Simulation summary

| compound | symmetry | case | theory | remark | result |
|---|---|---|---|---|---|
| alpha-aluminium oxide | - | Zn–H defect pair (Zn_Al–Hᵢ), total spin moment of 2 μB in the +2 charge state and 1 μB in the +1 charge state | HISS | it has rearranged away from the named sites; from an extrapolated curve; such values missed their lab check | relaxation energy (charge +2, from the geometry of charge +1) 1.76 eV |
| wurtzite aluminium nitride | - | Zn–vacancy defect pair (Zn_Al–V_N), total spin moment of 1 μB in the +1 charge state and 0 μB in the 0 charge state | DD-r2SCAN | such values missed their lab check | relaxation energy (charge +1, from the geometry of charge 0) 1.10 eV; Huang Rhys factor (charge +1, from the geometry of charge 0) 34; effective phonon energy (charge +1, along the +1/0 configuration coordinate) 28 meV; relaxation energy (charge 0, from the geometry of charge +1) 1.22 eV; Huang Rhys factor (charge 0, from the geometry of charge +1) 32; effective phonon energy (charge 0, along the +1/0 configuration coordinate) 34 meV |
| α-quartz SiO2 | P3221 | Zr on Si's site next to Zr on Si's site, net spin 1 μB at charge +1 and 0 μB at charge 0 | HISS | it has rearranged away from the named sites; the pair isn't bound at some charges; from an extrapolated curve; such values missed their lab check | relaxation energy (charge +1, from the geometry of charge 0) 2.16 eV |
| rock-salt magnesium monoxide | - | substitutional Ag impurity at the Mg site (Ag_Mg), total spin moment of 2 μB in the +1 charge state and 1 μB in the 0 charge state | DD-r2SCAN | such values missed their lab check | relaxation energy (charge +1, from the geometry of charge 0) 1.17 eV; Huang Rhys factor (charge +1, from the geometry of charge 0) 17; effective phonon energy (charge +1, along the +1/0 configuration coordinate) 60 meV; relaxation energy (charge 0, from the geometry of charge +1) 1.28 eV; Huang Rhys factor (charge 0, from the geometry of charge +1) 19; effective phonon energy (charge 0, along the +1/0 configuration coordinate) 62 meV |
| wurtzite gallium mononitride | P6₃mc | Cd–Cd defect pair (Cd_Ga–Cd_Ga), total spin moment of 3 μB in the +1 charge state and 2 μB in the 0 charge state | DD-r2SCAN | the spin is unsure; from an extrapolated curve; such values missed their lab check | relaxation energy (charge +1, from the geometry of charge 0) 0.33 eV; Huang Rhys factor (charge +1, from the geometry of charge 0) 8.1 |
| hafnon (hafnium(IV) silicate) | - | substitutional Y impurity at the Hf site (Y_Hf), total spin moment of 1 μB in the 0 charge state and 0 μB in the -1 charge state | HSE06 hybrid DFT | depends on the cell's size; such values missed their lab check | relaxation energy (charge 0, from the geometry of charge -1) 0.50 eV; Huang Rhys factor (charge 0, from the geometry of charge -1) 11; effective phonon energy (charge 0, along the 0/-1 configuration coordinate) 26 meV; relaxation energy (charge -1, from the geometry of charge 0) 1.67 eV; Huang Rhys factor (charge -1, from the geometry of charge 0) 46; effective phonon energy (charge -1, along the 0/-1 configuration coordinate) 32 meV |
| zincite (zinc monoxide) | - | Sn–H defect pair (Sn_Zn–Hᵢ), spin-polarized, total moment 0 μB at charge state +3 and 1 μB at charge state +2, not the lowest-energy structure but a metastable one at charge state +3 | r2SCAN meta-GGA | one charge is never the lowest (negative U); the pair isn't bound at some charges; from an extrapolated curve; such values missed their lab check | relaxation energy (charge +2, from the geometry of charge +3) 0.61 eV |
| rutile titanium(IV) oxide | - | substitutional Os impurity at the Ti site (Os_Ti), total spin moment of 1 μB in the +3 charge state and 2 μB in the +2 charge state | r2SCAN meta-GGA | depends on the cell's size; such values missed their lab check | relaxation energy (charge +3, from the geometry of charge +2) 0.64 eV; Huang Rhys factor (charge +3, from the geometry of charge +2) 11; effective phonon energy (charge +3, along the +3/+2 configuration coordinate) 48 meV; relaxation energy (charge +2, from the geometry of charge +3) 0.62 eV; Huang Rhys factor (charge +2, from the geometry of charge +3) 10; effective phonon energy (charge +2, along the +3/+2 configuration coordinate) 48 meV |